DFT results

[r2SCAN+rVV10] V2O5 (C2/m): density = 3.46 g/cm³, cohesion energy = 5.90 eV per atom; vs lab value: V2O5 (Pmmn): density = 3.36 g/cm³ (293 K), cohesive energy = 5.6292 eV per atom (0 K)
[r2SCAN+rVV10] CsAgTe (cesium silver telluride) (No. 194): density = 5.57 g/cm³, E_hull (compound itself excluded from the hull) = -31 meV per atom, cohesion energy = 2.92 eV per atom
[r2SCAN] Li-Ni-Be compound LiNi2Be (No. 225): density = 5.93 g/cm³, E_hull (compound itself excluded from the hull) = 94 meV per atom, cohesion energy = 3.81 eV per atom, DOS at the Fermi level = 0.37 per eV per atom
[r2SCAN] LuFeCuGe2 (lutetium iron copper germanide) (No. 119): density = 8.99 g/cm³, cohesion energy = 4.53 eV per atom, DOS at the Fermi level = 0.445 per eV per atom